DFT results

r²SCAN run on Ba2CuGa7 [P-4m2] finished: D(E_F) = 0.27 per eV per atom
r²SCAN run on intermetallic LaAu2Zn3 [P6/mmm] finished: bare conduction-electron plasma energy E_p = 5.40 eV, lowest bare plasma energy over all polarisations = 5.04 eV, lowest plasmon frequency = 8.47 eV, plasmonic figure of merit −ε′/ε″ at 633 nm = 0.76, opaque-surface solar absorptance α_sol = 33 %, visible light transmission (VLT) through a 10 nm film = 31 %
r²SCAN run on calcium palladium zinc silicide CaPdZnSi2 [I-4m2] finished: bare conduction-electron plasma energy E_p = 5.24 eV, lowest bare plasma energy over all polarisations = 5.11 eV, lowest plasmon frequency = 15.30 eV, opaque-surface solar absorptance α_sol = 47 %, visible light transmission (VLT) through a 10 nm film = 38 %, spectral width of the indefinite-permittivity range = 0.00 eV
r²SCAN run on intermetallic Mg6PdSn2 [P-62m] finished: R at λ = 450 nm = 66 %, R at λ = 550 nm = 71 %, R at λ = 633 nm = 70 %, R at λ = 650 nm = 69 %
r²SCAN run on L12 Pd3Au (remark: metallic, and in good metals electrons carry most of the heat) finished: electron thermal conductivity k_e at 300 K (WF law) = 110 W m⁻¹ K⁻¹, Pugh's ductility index (B/G) = 3.64, v_l = 4.15 km/s, S-wave velocity V_S = 1.86 km/s, v_m = 2.10 km/s, Debye temperature T_D = 250 K, minimum lattice thermal conductivity = 0.70 W m⁻¹ K⁻¹
r²SCAN run on intermetallic Nb2WZn [P4/mmm] finished: L* = 81, redness (a*) = 3, b* coordinate in CIELAB colour space = 2, CIELAB chroma = 3
r²SCAN run on TiPtP [Pnma] finished: V/N = 14.5 Å3/atom
r²SCAN run on intermetallic Zr2Cd [I4/mmm] finished: reflectance trough wavelength = 520 nm, reflectance at the dip minimum = 53 %